amorphous SiO2 with 4.1 OH per nm², bis(tert-butylimido)bis(dimethylamido)molybdenum adsorbed on a full inhibitor layer of bis(dimethylamino)dimethylsilane (bound by SiMe2(NMe2)2 + H* → SiC4H12N* + C2H7N; 2.1 per nm²), less one molecule per cell,, 1.45 nm² cell, gas at 10 Pa | transition-state theory on r2SCAN+rVV10 (remark: not checked against measurements; one patch of a glass that a learned potential made; the reference layer relaxed to a lower form; the slab has a lower form; with estimated vibrations) | base-10 logarithm of the equilibrium fractional coverage of the intact adsorbate at 250 °C, without reactions -8.2